Calculations on the (111) surface of fluorite-type SrCl2 [Fm-3m] (8.0 Å film) with GGA-PBEsol yield an EA of 2.0 eV. Calculations on a neutral Cd vacancy (site 1 of 2) in Cd2Zn2S3Se [P3m1] (32-atom cell) with r²SCAN (remark: doubtful: the moment doesn't fit the electron count, so bands are partly filled on this k-mesh) yield a net spin magnetisation per cell of 1.556 μ_B and a highest spin magnetic moment among all atomic sites of 0.233 μ_B.